Compound & Space group & System & Method & eQV_zz/h (⁶⁷Zn) [MHz] & Spin density integrated over the atom's Voronoi cell [electrons] \\
\hline
wurtzite ZnO & P63mc & Li on Zn's site next to N on O's site, charge -1, spin 1/2, about C3v symmetry, nucleus: Zn with 1 N at 1.93 Å and 3 O at 1.98 to 2.02 Å, 1.93 Å from the atom with the most spin, mean of 3 alike & r2SCAN on HSE06 geometries & -17.9 & 0.015 \\